Calculated properties

amorphous InGaZnO4 (cooled at 270 K/ps), O atom (bonded to 2 In and 2 Ga at 1.85 to 2.49 Å), defect-free, quenched sample 5; HSE06 on r2SCAN geometries (remark: such values missed their lab check; a learned potential made the glass); quadrupole coupling C_Q of ¹⁷O: 3.44 MHz